DFT results

tetragonal MgTl2SiSe4 in I-42m, tetragonal, under biaxial strain of +2% in the (001) plane by HSE06 => calculated Eg^dir 1.350 eV, energy difference ΔE with respect to the unstrained lattice 3.377 meV/atom, mean in-plane stress (negative in compression) 0.959 GPa
orthorhombic MnAlF5 in Immm, orthorhombic, under biaxial strain of +1.6% in the (100) plane by PBEsol => max. atomic spin moment ms 4.313 Bohr magnetons, energy difference ΔE with respect to the unstrained lattice 4.341 meV/atom, mean in-plane stress (negative in compression) 3.452 GPa; vs experiment: unstrained MnAlF5 (phase not stated): ordered moment 4.05 μB (for Mn, 1.2 K)
Sr2MnSnO6 in I4/m, +2.4% biaxial strain in the (001) plane, other dimensions held by r2SCAN+rVV10 => calculated E_gap 0.88 eV
rhombohedral Al4Te2SeS in R3m, rhombohedral by r2SCAN+D3(BJ) => hole conductivity effective mass (directional harmonic mean) 0.482 m_e
orthorhombic Mg2Rh3In in Cmmm, orthorhombic by PET-OMat-S (machine-learned potential) => shear modulus (VRH average) 63.75 GPa, aggregate Young's modulus Y (VRH) 163.7 GPa, Voigt-Reuss-Hill Poisson ratio ν_VRH 0.284, isotropic aggregate VP 5.054 km/s, polycrystalline shear wave velocity 2.778 km/s, Debye temperature from elastic wave velocities 367.2 K
Pb2Sn2S3Se in R-3m by TPSSh => calculated E_gap 0.18 eV
rhombohedral Hg2Ga2Se3Te in R3m, rhombohedral by r2SCAN+D3(BJ) => atomic volume 29.3 Å^3/atom
BeGeN2 in I-42d by PBEsol => hole conductivity effective mass (directional harmonic mean) 0.544 m_e, shear modulus (VRH average) 145.3 GPa, aggregate Young's modulus Y (VRH) 351.8 GPa, single-crystal elastic constant C11 319.2 GPa, single-crystal elastic constant C12 140.6 GPa